{"compound": "monoclinic HfO2", "space_group": "P21/c", "system": "Lu on Hf's site next to S on O's site, charge 0, spin 1/2, on the O site with 3 Hf at a mean 2.08 Å, about C1 symmetry, nucleus: O with 3 Hf at 2.08 to 2.15 Å, 2.57 Å from the atom with the most spin", "method": "r2SCAN on HSE06 geometries", "remark": "this charge is never the stable one; in a test radical the isotropic part was over 25% off the all-electron value", "isotropic hyperfine interaction with the oxygen-17 nucleus [MHz]": -8.33, "anisotropic part b of the ¹⁷O hyperfine interaction (A∥ = a_iso + 2b) [MHz]": -5.72}
{"compound": "monoclinic ZrO2", "space_group": "P21/c", "system": "Hf on Zr's site next to interstitial O, charge -1, spin 1/2, about C1 symmetry, nucleus: O with 3 Zr at 2.05 to 2.16 Å, 2.51 Å from the atom with the most spin", "method": "DD-PBE0 on HSE06 geometries", "remark": "this charge is never the stable one", "isotropic hyperfine interaction with the oxygen-17 nucleus [MHz]": -8.19, "anisotropic part b of the ¹⁷O hyperfine interaction (A∥ = a_iso + 2b) [MHz]": -6.11, "site spin magnetisation (Voronoi-cell integration) [electrons]": 0.034}